DFT results

According to r2SCAN+rVV10, the (314̄0) 180° domain wall in wurtzite ZnS (kinked IDB*, kink spacing 3½ cells, migrating by kink motion, +4% biaxial strain perpendicular to the polar axis) has an average length of the bonds formed by Zn within a ferroelectric domain of 2.371 Å, an avg. Zn bond length, DW region of 2.373 Å and a Zn mean bond length (moving domain wall, transition state) of 2.382 Å.